Calculated properties

| formula | symmetry | theory | CBM effective mass [mₑ] |
|---|---|---|---|
| monoclinic BaGeTe2 | C2/c, #15 | r2SCAN+rVV10 | 0.61 |
| K3Fe2Se4 | Pnma | r2SCAN+rVV10 | 7.70 |
| monoclinic C12H15NO | P21, #4 | r2SCAN+rVV10 | 20.00 |
| CsNbBr6 | C2/c | r2SCAN+rVV10 | 3.30 |
| cubic Ag3F4K | Pm-3n, #223 | DFT (r2SCAN) | 0.54 |
| monoclinic K3N6Pa2U | C2/m, #12 | DFT (r2SCAN) | 9.10 |
| Na3Tl3OsO8 | C2/m | DFT (r2SCAN) | 0.84 |
| orthorhombic MnO6Pb2W | Pnma, #62 | r2SCAN+U | 3.90 |
| triclinic C12H12N2O8S | P-1, #2 | r2SCAN+rVV10 | 5.50 |
| monoclinic Li3Mn2Se6U | C2/m, #12 | DFT (r2SCAN) | 2.40 |
| rhombohedral Ba2La2NiO12W2 | R-3m, #166 | r2SCAN+U | 2.90 |
| tetragonal Bi2CsEu2Rb | P4mm, #99 | r2SCAN+rVV10 | 0.58 |
| cubic F4Ge | I-43m, #217 | r2SCAN+rVV10 | 0.72 |
| triclinic C7H12Ag3N3O6S | P-1, #2 | r2SCAN+rVV10 | 6.00 |
| triclinic FeO6TeZn2 | P1, #1 | r2SCAN+U | 0.30 |
| hexagonal LuMnO3 | P63cm, #185 | r2SCAN+U | 1.10 |
| orthorhombic AgAsFr2 | Cmcm, #63 | r2SCAN+rVV10 | 0.27 |
| monoclinic Ge2O6Ti | C2/c, #15 | DFT (r2SCAN) | 3.10 |
| Fe-langasite Fe3O14SbSi2Sr3 | - | r2SCAN+U | 8.40 |
| CsPaMoO6 | Imma | DFT (r2SCAN) | 1.10 |
| monoclinic O7P2Tc | P21, #4 | DFT (r2SCAN) | 6.90 |
| orthorhombic O7VY3 | C2221, #20 | DFT (r2SCAN) | 2.10 |
| C8H8N2S2 | P21/c | r2SCAN+rVV10 | 4.60 |
| Tl3Pb2NpSe6 | C2/m | r2SCAN+rVV10 | 1.70 |
| monoclinic AlNa3O3 | P21/c, #14 | DFT (r2SCAN) | 0.43 |
| orthorhombic BrH5Sr3 | Cmcm, #63 | DFT (r2SCAN) | 0.79 |
| hexagonal Ba2I6Sr | P-62m, #189 | r2SCAN+rVV10 | 0.52 |
| monoclinic Mg4O12Sb2Zn3 | C2/c, #15 | DFT (r2SCAN) | 0.32 |
| monoclinic CsI4KNa2 | P2/m, #10 | r2SCAN+rVV10 | 0.33 |
| tetragonal GdI2LaO2 | P4mm, #99 | r2SCAN+rVV10 | 44.00 |
| Y(CO3)F | P-62m | DFT (r2SCAN) | 2.10 |
| monoclinic Ag3FeO8V2 | C2/c, #15 | r2SCAN+U | 5.20 |